Calculated properties

1. TaMo3C2N2 (space group P-6m2), B substituting for C, 1 in 8: r²SCAN near-Fermi-level density of states (DOS, window half-width ≈ 0.4 eV) 0.262 states/eV per atom
2. tetragonal Fe2IrCo2NiGa2 (space group P-4m2, tetragonal), neutral Va_Ir defect, supercell of 32 atoms: AM05 near-Fermi-level density of states (DOS, window half-width ≈ 0.4 eV) 0.762 states/eV per atom, near-EF spin polarization -41.14 %, total spin moment ms of the cell 32.64 Bohr magnetons, maximum site-projected spin moment 2.733 Bohr magnetons